Calculated properties

r2SCAN meta-GGA predicts that InGa<sub>4</sub>As<sub>3</sub>Bi<sub>2</sub> in #160 (on the lattice of InGa4As3Sb2) has a mean distance to the closest neighbouring atom of 2.525 Å and a mean Bi-site bond distance (CN = 4) of 2.649 Å.
PBEsol+DMFT gives Cu<sub>2</sub>MoSe<sub>4</sub> in #42 a calculated band gap of 0.89 eV.
r2SCAN meta-GGA predicts that Ru<sub>6</sub>CoSi<sub>7</sub> in #123 has a calculated band gap of 0.00 eV.
r2SCAN meta-GGA predicts that V6CrGe in Pm-3 (-2.4% uniaxial strain along [001]) has a volume per atom of 12.9 Å^3/atom.